Computed values

We ran GGA-PBE on alpha-ThSi2-type Si₂Sr and found that its bulk modulus K is 55 GPa. In experiments on Si2Sr (Si2Sr type, P4332), the bulk modulus is 50.3 GPa.

We ran BLYP on monoclinic BiSSbTe₂ (Pm, No. 6) and found that its theoretical E_gap is 0.3 eV.

When tetragonal S₂Ti (I-42d, No. 122) is calculated with AM05, the electron band mass is 1.29 m_e. When S2Ti (C6 (CdI2 type), P-3m1) is measured, the electron mass is 1.5 m_e (9e+20 carriers per cm³, 298 K, n-type, slightly Ti-rich).

When In2AlP2Sb (Imm2) is calculated with PBE0, the theoretical minimum vertical band gap is 1.782 eV.

When Li2TaNbO6 (R3) (-1.2% biaxial strain in the (0001) plane) is calculated with HSE, the theoretical minimum vertical band gap is 5.080 eV.

When monoclinic Cu₂PtRh (C2/m, No. 12) is calculated with GGA-PBEsol, the formation energy per atom is 0.0 eV per atom.

We ran MACE-MPA-0 (machine-learned potential) on rhombohedral Ga₂N₅Sc₂Y (R-3m, No. 166) and found that its formation energy per atom is -1.1 eV per atom.

We ran GGA-PBE on orthorhombic AsIn₃Sb₂ (Imm2, No. 44) and found that its lowest optical-branch frequency at the BZ center (negative for an imaginary mode) is 41.27 cm^-1.

We ran GGA-PBE on tetragonal GaNbO₆Pb₂ (P4/mmm, No. 123) and found that its theoretical E_gap is 1.1 eV.

When tetragonal AlInN₂ (P4/nmm, No. 129) is calculated with PET-OMAD-S (machine-learned potential), the Voigt–Reuss–Hill shear modulus is 125.5 GPa, the Young's modulus (Voigt–Reuss–Hill average) is 309.4 GPa, the C11 is 425.6 GPa, the C12 is 43.60 GPa, the C13 is 122.2 GPa and the C33 is 313.5 GPa.

We ran LDA on trigonal BiNb₂S₄Sb (P-3m1, No. 164) (-0.5% biaxial strain in the (0001) plane) and found that its theoretical E_gap is 0.0 eV.

When cubic PtSi (P2₁3, No. 198) is calculated with GGA-PBE, the average DOS within approximately ±0.2 eV of the Fermi level is 0.233 states/eV per atom.